{"compound": "a-SiO2 with an OH site density of 4.1 sites/nm²", "system": "reaction [C2H5O]* + MoCl5 → Cl* + [C2H5O]MoCl4 at a full inhibitor layer of ethanol (bound by EtOH + OH* → C2H5O* + H2O; 3.4 per nm²), less one molecule per cell,, 1.45 nm² supercell, gas pressure 10 Pa", "method": "transition-state theory on optB88-vdW//r²SCAN+rVV10", "remark": "not checked against measurements; one patch of a glass that a learned potential made; the slab has a lower form; with estimated vibrations", "log10 k_fwd (k_fwd in s⁻¹, adsorbed reactant) at 400 °C": 2.3}
{"compound": "4H-SiC", "space_group": "P63mc", "system": "Bi on C's site, 4H polytype, hexagonal (h) C site, charge +1, no free-carrier scattering, averaged over directions", "method": "HSE06 (partly with r²SCAN force constants) + T-matrix and Boltzmann transport", "remark": "the same calculation in r2SCAN missed its lab check on dopants that give free carriers; the defect's scattering is probably a little low; from a small supercell, whose images affect the defect strongly", "critical defect concentration for a 10% drop in κ_L at room temperature [cm^-3]": 1.3e+18, "critical defect concentration for a 50% drop in κ_L at room temperature [cm^-3]": 2.5e+19}
{"compound": "hydrogen interstitial (H_i) in a-In-Ga-Zn-O with In:Ga:Zn = 1:3:2", "system": "mean value for oxygen positions surrounded by 1 In, 1 Ga and 2 Zn", "method": "DFT-r2SCAN", "remark": "a learned potential made the glass; not checked against measurements", "energy referenced to the average over O sites, charge +1 [eV]": 0.08}
{"compound": "F segregated to the coincidence interface between Cu(111) and Ru(0001)", "system": "0.72 nm² of interface per solute atom, supercell with 13:12 surface cells, rotation angle 16.1°, in-plane strains in Ru of -2.7% and -2.7%", "method": "RPBE", "remark": "the same calculation in r2SCAN missed its lab check; an idealized interface, with no sites tried inside the Ru; the conductor would break within itself first", "free-surface minus interface segregation energy per solute atom (Rice-Wang, negative = embrittling), with the solute on the Ru fracture surface [eV]": -1.83}
{"compound": "acetone adsorbed on bare α-Al2O3(0001)", "system": "coverage 0.73 per nm², intact", "method": "r²SCAN+rVV10", "E_def(surface) [eV]": 0.42, "deformation energy of the adsorbate [eV]": 0.11, "interaction energy between the distorted adsorbate and distorted surface [eV]": -2.28, "ΔE_c,nl on adsorption (nonlocal dispersion term) [eV]": -0.24}
{"compound": "gaseous PMe2(NEt2)⁺", "system": "doublet, cation of: (diethylamino)dimethylphosphine", "method": "ωB97X-D3(BJ)", "center–ligand internuclear distance R(P–C) [angstrom]": 1.800, "P–N distance [angstrom]": 1.643, "angle subtended at P by two C atoms [deg]": 109, "angle subtended at P by C and N [deg]": 109}
{"compound": "hydrogen–chromium neutral-atom pair in isolation", "system": "CM-frame energies, classical scattering off the repulsive wall of the lowest electronic state found", "method": "scalar-relativistic CCSD(T)", "remark": "not checked against measurements", "transport cross section at 100 eV [Å²]": 0.781, "transport cross section at 300 eV [Å²]": 0.355}
{"compound": "W(110) (clean surface)", "system": "surface W atom (bonded to 10 W, and to 2 C of the adsorbate; 0.1 Å above the adsorbate-free surface's top heavy atom) beside the adsorbed product of the step CoCp(CO)2 → Co(C5H5)(CO)* + CO*, adsorbed at an areal density of 0.88/nm²", "method": "PBEsol ΔSCF on r²SCAN+rVV10 geometries", "remark": "its lab check passed, but had no case like this; the product may have lower forms", "W 4f7/2 core-level binding energy (CLBE, Fermi-level reference, aligned to one measured peak) [eV]": 31.27, "ΔBE(W 4f7/2) vs. the substrate peak [eV]": -0.13}
{"compound": "cobalt–tungsten neutral-atom pair in isolation", "system": "lowest-lying state found, central collision (b = 0), energy in the centre-of-mass frame", "method": "scalar-relativistic ωB97M-V", "remark": "not checked against measurements", "r_min(E = 300 eV) [angstrom]": 0.845, "r_min(E = 1000 eV) [angstrom]": 0.642, "r_min(E = 3000 eV) [angstrom]": 0.4669}
{"compound": "the aqueous oxidation of the Si-Si bond of SiH(SiH3)2-SiH3 (a cluster model of silicon) by H2O2 with HF", "system": "3 further explicit waters, etchant at 1 mol/L, its parts already together, multistep oxidation", "method": "r²SCAN-D4/SMD//B3LYP-D4", "remark": "this method missed its lab check", "free energy of the pre-reaction complex with respect to the isolated reactants at 25 °C [kJ/mol]": 30.0, "Gibbs activation energy ΔG‡ of TS1 measured from the separate reactants (4 H transfers with formation of the Si-O bond, 25 °C) [kJ/mol]": 93.9, "ΔG of the pre-cleavage intermediate measured from the separated reactants at 25 °C [kJ/mol]": 89.2, "ΔG‡ of TS2 measured from the separated reactants at 25 °C (Si–O formation with Si–Si and O–O scission and 2 H transfers) [kJ/mol]": 84.9, "G(product complex) − G(separated reactants) at 25 °C [kJ/mol]": -443.7}
{"compound": "the gas-phase ion-pair formation e⁻ + AlCl(AsH3) → AlCl⁻ + AsH3⁺ + e⁻", "method": "r²SCAN-D4//ωB97X-D3(BJ)", "remark": "not checked against measurements", "thermodynamic threshold energy at 0 K [eV]": 9.49}
{"compound": "PH3 adsorbed on NH2/NH3-terminated AlN(0001), 3 NH2 and 1 NH3 per 4 top Al atoms", "system": "non-dissociative adsorption, θ = 1.00 nm⁻²", "method": "r²SCAN+rVV10", "remark": "not checked against measurements; the slab has an unscreened polarization field", "adsorption energy, defined as E(adsorbate/surface) − E(surface) − E(free adsorbate) [eV]": -0.22}
{"compound": "CdI2-type IrTe2", "system": "r2SCAN-relaxed structure", "method": "LAK", "remark": "without dispersion, so weakly bound layers or chains may lie too far apart", "G/A (ballistic) across (0001) [×10¹⁵ S/m²]": 0.418, "G/A (ballistic) across (10-10) [×10¹⁵ S/m²]": 0.600, "G/A (ballistic) across (11-20) [×10¹⁵ S/m²]": 0.596, "G/A (ballistic) across (10-11) [×10¹⁵ S/m²]": 0.552}
{"compound": "melt-quenched amorphous InGaZnO4 (quench rate 270 K/ps)", "system": "In atom (bonded to 5 O; 3.95 Å from the defect) at an O vacancy holding one H (charge -1; as H on metal; the missing O was bonded to 2 In and 1 Ga; nearest metals In at 1.8 Å, Ga at 2.1 Å, In at 2.4 Å, In at 3.5 Å and Ga at 3.5 Å)", "method": "DFT-r2SCAN", "remark": "not checked against measurements; a learned potential made the glass; it may ionize in a larger cell; metals trap two of the electrons, and in HSE06 such forms are almost never as stable as charge +1; without the cell's charged background, about 0.2 eV higher per unit of positive charge; with the core hole its sign may differ", "initial-state In 1s core-level binding energy shift relative to the In average in the defect-free film [eV]": -0.02, "In 1s BE shift (initial state only, same atom, defective minus pristine) [eV]": 0.07}
{"compound": "ordered Hf0.5Zr0.5O2", "space_group": "Pc, #7", "system": "C_{O}, polar orthorhombic phase, Hf and Zr in alternate (001) planes, charge +1, spin 1/2, on the O site with 2 Hf and 2 Zr at a mean 2.19 Å, about C1 symmetry, nucleus: Hf with 6 O at 2.06 to 2.25 Å and 1 C at 2.36 Å, 2.36 Å from the atom with the most spin", "method": "DD-PBE0 on HSE06 geometries", "remark": "this charge is never the stable one", "net unpaired spin inside the atomic Voronoi polyhedron [electrons]": 0.053}
{"compound": "gas-phase dissociative ionization e⁻ + BCl2(dmp) → BCl2 + dmp⁺ (rearranged) + 2 e⁻", "system": "dmp: 3-dimethylaminopropyl", "method": "B2GP-PLYP-D3(BJ)//ωB97X-D3(BJ)", "remark": "not checked against measurements", "thermodynamic threshold energy at 0 K [eV]": 10.25}
{"compound": "Al", "space_group": "Fm-3m, #225", "system": "step running along the [011] direction on the (100) facet, unreconstructed, monatomic step, from vicinal (7 -1 1), terrace width 9.9 Å", "method": "LDA on rescaled PBEsol geometries", "remark": "such dipoles came out smaller than the few measured ones", "dipole moment per step-edge period μ_step (positive for a work function decrease) [D]": 0.040}
{"compound": "planar-constrained hexagonal h-AlN with 8.33% of the cations replaced by In", "system": "zero stress, one Al44In4N48 special quasirandom structure (SQS)", "method": "DFT-r2SCAN", "remark": "not checked against measurements", "lattice parameter a [angstrom]": 3.326, "lattice parameter c [angstrom]": 4.240}
{"compound": "gas-phase dissociative ionization e⁻ + GeH3(NHMe) → GeH2(NHMe) + H⁺ + 2 e⁻", "method": "ωB97M-V//ωB97X-D3(BJ)", "remark": "not checked against measurements", "thermodynamic threshold energy at 0 K [eV]": 16.82}
{"compound": "Al–Ce co-doped polar o-phase Hf0.5Zr0.5O2 (Pca2_1) with Al on 6.25% and Ce on 3.12% of cation sites, compensated by vacancies on 1.56% of O sites", "system": "zero stress, one Zr15Hf14Al2CeO63 special quasirandom structure (SQS)", "method": "HSE06 on r²SCAN+rVV10 geometries", "remark": "not checked against measurements", "calculated band-gap energy (counting any defect levels) [eV]": 3.5}
{"compound": "amorphous In2O3", "system": "O atom (bonded to 4 In at 2.06 to 2.60 Å), defect-free, quenched sample 4", "method": "LAK on r²SCAN geometries", "remark": "such values missed their lab check; a learned potential made the glass", "electric quadrupole coupling constant C_Q of the O-17 nucleus [MHz]": -1.73}
{"compound": "amorphous indium gallium oxide (In:Ga = 3:1 in atomic ratio) with interstitial fluorine", "system": "site of a twofold-coordinated fluoride anion at charge -1, F–In distances of 2.20 and 2.25 Å, Fermi energy at the conduction band edge, with respect to ½F2", "method": "DFT-HSE06", "remark": "a learned potential made the glass; not checked against measurements; one site in one model", "E^f (q = -1) [eV]": -2.94}
{"compound": "gas-phase reaction BH2Et → BH2 + Et", "method": "PBE0-D3(BJ)", "remark": "not checked against measurements", "BDE_298 [kJ/mol]": 417.3, "reaction entropy ΔS_r (298 K, 1 bar) [J/(mol K)]": 168}
{"compound": "freestanding (100)-oriented monoclinic HfO2 (P21/c) thin film with a thickness of 6 cation layers", "system": "surface oxygen replaced by fluorine (2 F per O), 1 O exchanged per side per 27 Å²", "method": "HSE06 on r²SCAN+rVV10 geometries", "remark": "not checked against measurements; the k-mesh can miss a band edge", "depth of the bulk conduction band minimum below the mean vacuum level of the two faces [eV]": 4.27}
{"compound": "amorphous Si3N4 with 4.3 NH2 and 4.3 NH per nm²", "system": "reaction [C5H7O2]* + Hf(OiPr)4 → OiPr* + [C5H7O2]Hf(OiPr)3 (Hf(OiPr)4 = tetraisopropoxohafnium) at a full inhibitor layer of acetylacetone (enol) (bound by Hacac + NH2* → C5H7O2* + NH3; 3.4 per nm²), 1.16 nm² cell, gas at 10 Pa", "method": "transition-state theory on r²SCAN+rVV10", "remark": "not checked against measurements; crowded by its periodic images; from a constrained structure, not a true saddle; its edge-sharing tetrahedra may be unusually reactive; one patch of a glass that a learned potential made; the final products' energy is unknown; the slab has a lower form; with estimated vibrations", "log10(r_net / s⁻¹) per site at 150 °C, competing reactions neglected": -55.9, "log10(r_net / s⁻¹) per site at 250 °C, competing reactions neglected": -46.4, "log10(r_net / s⁻¹) per site at 350 °C, competing reactions neglected": -40.0}
{"compound": "bcc-Mo(110)/fcc-Cu(111) interface at an interfacial O coverage of 15.5 atoms nm⁻²", "system": "bottom-to-top order, 11:14 surface-cell match, maximum strain 1.7%, 4° twist between close-packed rows of successive crystals", "method": "LAK + Landauer transport", "remark": "the same calculation in r2SCAN missed its lab check on sharp joins of pure metals; an idealized interface", "area-normalized resistance [fΩ m²]": 8.15, "electron reflection coefficient R (mean), bottom Mo side incidence [%]": 90.0, "⟨R⟩ for electrons impinging from the top Cu lead [%]": 90.1, "Landauer conductance per unit area [×10¹⁵ S/m²]": 0.1105}
{"compound": "GaP", "space_group": "F-43m, #216", "system": "90-degree Shockley partial, Burgers vector 1/6⟨112⟩, line along ⟨110⟩, glide plane (111), core structure: glide set, with the double-period reconstruction, dipole array with cores 19 Å apart", "method": "DFT-r2SCAN", "remark": "not checked against measurements", "minimum bond angle at the P core [deg]": 93, "θ_max at the P core [deg]": 133, "lowest Voronoi volume change per atom with respect to the bulk, P core [%]": -6.4, "most positive relative deviation of an atom's Voronoi cell volume from its bulk value at the P core [%]": 6.7}
{"compound": "the gas-phase dissociative electron attachment e⁻ + SiMe3(NCO) → SiMe3 + NCO⁻", "method": "CCSD(T)//ωB97X-D3(BJ)", "remark": "not checked against measurements", "thermodynamic threshold energy at 0 K [eV]": 1.81}
{"compound": "wurtzite-type AlN with lanthanum substituted on 16.7% of the cation sites", "system": "(0001) film, -1% biaxial strain, Al40La8N48 SQS cell, homogeneous polarization switching via the h-BN-like structure", "method": "HSE06 on r²SCAN+rVV10 geometries", "remark": "not checked against measurements", "polarisation switching barrier [meV per formula unit]": 463.4}
{"compound": "Ru(0001) (clean surface)", "system": "O atom (bonded to C and Hf) of intact adsorbed Hf(OMe)4, adsorbed at an areal density of 0.99/nm²", "method": "r²SCAN on r²SCAN+rVV10 geometries", "ground-state Bader charge of O [e]": -1.23}
{"compound": "added Zr atom in a-WN", "system": "starting positions at the largest voids, after relaxation, mean over sites", "method": "RPBE on r²SCAN geometries", "remark": "not checked against measurements; a learned potential made the glass", "solution energy referenced to bulk Zr [eV]": -1.97}
{"compound": "intermediate in the aqueous cleavage of the Si-C bond of Si(OSiH3)3-CH3 (a cluster model of a low-k organosilicate) by OH⁻", "system": "3 further explicit waters, etchant at 1 mol/L, associative path; at this point: adduct", "method": "B3LYP-D4/C-PCM", "silicon–carbon separation along the bond to the leaving group [angstrom]": 1.877}